Crystal	Symmetry	Case	Functional	Remark	Result	measured
MgSiO<sub>3</sub> ilmenite	-	rhenium substituting for magnesium, 1 in every 14 substituted	GGA-PBEsol	-	substitution energy E<sub>sub</sub> 8.40 eV	-
rhombohedral Ga<sub>7</sub>Te<sub>10</sub>	R32	silver substituting for tellurium (site 2 of 5), 1 in every 20 substituted	HSE	doubtful	substitution energy E<sub>sub</sub> 1.86 eV	-
La2Rh2Zn	C2/c	-	HISS	-	density of states within about 0.2 eV of the Fermi energy 0.411 states/eV per atom	-
monoclinic PbCdOCl<sub>2</sub>	P2<sub>1</sub>/c	neutral cadmium-on-lead antisite defect, supercell size: 40 atoms	M06-SX	-	theoretical width of the largest electronic gap close to E<sub>F</sub> 4.155 eV; theoretical gap between the highest occupied and lowest unoccupied levels 4.155 eV	-
TaSn4Se10	P-3m1	Sb substituting for Sn (site 2 of 2), 1 in 12	r2SCAN+D3(BJ)	-	cell parameter a 3.763 Å; lattice parameter c 31.24 Å; ⟨d<sub>NN</sub>⟩ (dopant site, 6-fold coordination) 2.746 Å; ΔV<sub>atom</sub>/V<sub>atom</sub> 0.350 %	-
LaMn2BSi2	P4/mmm	N substituting for B, 1 in 4	HSE	-	density of states within about 0.4 eV of the Fermi energy 0.235 states/eV per atom	-
PtZn3	Pmmn	(100) surface, 6.5 Å film	HSE	-	density of states within about 0.2 eV of the Fermi energy 0.298 states/eV per atom	-
tetragonal PdCu<sub>2</sub>	I4/mmm	neutral hydrogen in an interstitial position, supercell size: 27 atoms	optPBE-vdW	-	density of states within about 0.4 eV of the Fermi energy 0.275 states/eV per atom	-
Zr3NbC2N2	P-6m2	neutral Zr vacancy (next to 3 C and 3 N), 32-atom cell, from the pure elements	HSE	doubtful: it includes the strain energy of another functional's geometry	formation energy E<sub>f</sub> 6.00 eV	-
cubic Y<sub>4</sub>N<sub>3</sub>	Pm-3m	oxygen substituting for nitrogen, 1 in every 24 substituted	HSE	doubtful	substitution energy E<sub>sub</sub> -2.55 eV	-
tetragonal SrInP	P4/nmm	-	vdW-DF-C09	-	theoretical electronic band gap 0.00 eV	-
monoclinic KAg<sub>3</sub>Te<sub>2</sub> (110)	C2/m	13.0 Å thick film	PBEsol+D3(BJ)	doubtful: it includes the strain energy of another functional's geometry	E<sub>surf</sub> 0.68 J/m²	-
hexagonal VMoSi	P-62m	-	r²SCAN	-	mean atomic volume 13.7 Å³ per atom	-
monoclinic La<sub>6</sub>CO<sub>5</sub>	C2/m	neutral hydrogen in an interstitial position, supercell size: 36 atoms	TM	-	density of states within about 0.4 eV of the Fermi energy 0.349 states/eV per atom	-
ScHfIrCu	F-43m	(110) surface, 6.8 Å film	HSE	-	work function 3.87 eV	-
LiNbO3-type ZnSnO<sub>3</sub>	-	germanium substituting for tin, 1 in every 8 substituted	LC-ωPBE	-	theoretical width of the largest electronic gap close to E<sub>F</sub> 8.502 eV; theoretical gap between the highest occupied and lowest unoccupied levels 8.502 eV	undoped ZnSnO3 (R3c): band gap = 3.4 eV